[HISS+SOC] BiInS2, film, in (100) orientation,, film thickness ~12 Å, plane indexed on the ordered lattice (remark: doubtful): work function Φ = 4.86 eV
[r2SCAN+rVV10] (0 1 0)-oriented PdPtSi2 surface (space group #11), film thickness 3.6 Å: work function Φ = 5.09 eV
[optB86b-vdW] (10-11)-oriented hexagonal MgB2 surface, film thickness 6.3 Å: work function Φ = 3.91 eV
[EV93] (0 0 1)-oriented GaPd8Te2 surface (space group #2), film thickness 12.7 Å (remark: doubtful: the cells may differ in a second way, such as a distortion that only some of them made, so their differences needn't come from the stated change): work function Φ = 4.10 eV
[HSE] (1 0 0)-oriented Zn3Pt surface (space group #139), film thickness 3.8 Å: work function Φ = 4.03 eV
[WC] (1 1 0)-oriented arsenopyrite-type FeAsTe surface, film thickness 8.2 Å: work function Φ = 4.62 eV
[HSE] (1 1 0)-oriented AlRh2Ta surface (space group #123), film thickness 4.1 Å (remark: doubtful): work function Φ = 4.42 eV
[mBEEF] Mo3N2 (space group R-3m), (10-11) surface, 4.9 Å film: work function Φ = 4.48 eV
[r²SCAN] (10-10)-oriented Zn6Nb2Ti surface (space group #191), film thickness 18.9 Å: work function Φ = 4.79 eV
[r²SCAN] (10-10)-oriented CuRh4Sc3 surface (space group #166), film thickness 6.4 Å: work function Φ = 3.86 eV
[HISS] (11-20)-oriented In2Pt4LaCa surface (space group #187), film thickness 11.5 Å: work function Φ = 3.74 eV
[HISS] (0 0 1)-oriented Ga4Ag2Sc3 surface (space group #12), film thickness 21.8 Å: work function Φ = 4.23 eV
[HSE] (1 1 0)-oriented CuNi4 surface (space group #87), film thickness 11.7 Å (remark: doubtful): work function Φ = 3.97 eV
[HISS] (1 1 0)-oriented SnRu5Ti4 surface (space group #123), film thickness 8.7 Å: work function Φ = 4.53 eV
[LDA] (10-10)-oriented AlNi5 surface (space group #189), film thickness 7.4 Å: work function Φ = 4.38 eV
[rVV10] Nb2MnS6 (space group #12), two-dimensional structure, 2-layer-thick film (remark: not the ground state): work function Φ = 5.94 eV
[r2SCAN+rVV10] (1 0 0)-oriented NiMoSi surface (space group #62), film thickness 8.9 Å: work function Φ = 4.90 eV
[GGA-PBEsol] (0001)-oriented SnPtMg2 surface (space group #194), film thickness 8.4 Å: work function Φ = 2.64 eV
[r2SCAN+D4] hcp Ca (space group P63/mmc), (0001) surface, 16.0 Å film: work function Φ = 3.11 eV [measured: Ca (Fm-3m): work function = 2.76 eV (mean of several measurements)]
[r2SCAN+SOC] (0 1 0)-oriented Bi3TeSe3 surface (space group #11), film thickness 10.1 Å: work function Φ = 4.49 eV
[v2-sregTM] (1 0 0)-oriented Rh5Nb surface (space group #65), film thickness 7.7 Å: work function Φ = 4.82 eV
[HISS] (1 0 0)-oriented PtTa5 surface (space group #12), film thickness 9.6 Å (remark: doubtful: the cells may differ in a second way, such as a distortion that only some of them made, so their differences needn't come from the stated change): work function Φ = 4.01 eV
[GGA-PBEsol] Zr5C4N (space group Immm), (010) surface, 7.0 Å film: work function Φ = 3.46 eV
[HSE] PbZnYb, film, in (10-10) orientation,, around 8 angstroms thick, outermost zinc swapped out for lithium: work function Φ = 3.71 eV
[GGA-PBEsol] (11-20)-oriented MoCoP2 surface (space group #194), film thickness 8.2 Å: work function Φ = 4.76 eV
[HSEsol] Pt2AgZn2 (space group P4/mbm), (101) surface, 10.5 Å film: work function Φ = 4.43 eV
[GGA-PBEsol] (1 0 1)-oriented ScSrAs surface (space group #129), film thickness 11.6 Å: work function Φ = 3.51 eV
[LDA] (11-20)-oriented Sn4AgAuPd2 surface (space group #164), film thickness 10.4 Å: work function Φ = 4.50 eV
[HSE] (10-10)-oriented Zr6GeSb2 surface (space group #189), film thickness 19.5 Å: work function Φ = 3.75 eV
[GGA-PBEsol] (1 1 0)-oriented CoMoNb2 surface (space group #225), film thickness 8.8 Å: work function Φ = 4.55 eV
[HSE] (10-10)-oriented Sn5Mg surface (space group #189), film thickness 14.8 Å: work function Φ = 4.16 eV
[HSE] (1 0 0)-oriented Al4Ga2La surface (space group #65), film thickness 8.5 Å: work function Φ = 3.98 eV